DFT results

Task: estimate the LDA on r2SCAN+rVV10 geometries result for a free-standing (-101) slab of monoclinic (P21/c) ZrO2 with 8 cation layers (3 NH3 adsorbed on each surface per 35 Å² cell) (remark: not checked against measurements).
Answer: specific surface energy (mean of both faces, relative to the crystal and free NH3 at 0 K) 0.00 J/m^2, E_form from bulk monoclinic P21/c and free molecular NH3 at 0 K 0.1 meV per cation and E_ads per NH3 on the clean slab (negative if exothermic) -1.116 eV

Task: estimate the PBEsol on r2SCAN+rVV10 geometries result for a slab model of the antipolar orthorhombic Pbca HfO2 (100) surface (free-standing, 2 cation layers) (indices based on a 10.0 × 5.2 × 5.0 Å unit cell, bare surfaces) (remark: not checked against measurements).
Answer: specific surface energy (mean of both faces) 1.78 J/m^2, energy difference E − Em (m: bulk monoclinic P21/c phase) 1507.1 meV per cation, energy of the parent bulk crystal relative to the bulk monoclinic (P21/c) phase 42.3 meV per cation and magnitude of the vacuum potential step across the slab 0.00 eV

Task: estimate the one-shot HSE06 on r2SCAN+rVV10 orbitals and geometries result for a free-standing (111) slab of monoclinic (P21/c) Hf0.5Zr0.5O2 with 5 cation layers (alternating Hf/Zr layers, coverage of 2 H2O per 49 Å² surface cell on each side) (remark: the same calculation in r2SCAN+rVV10 missed its lab check).
Answer: specific surface energy (mean of both faces, relative to the crystal and free H2O at 0 K) 0.36 J/m^2 and E_ads per H2O on the clean slab (negative if exothermic) -1.422 eV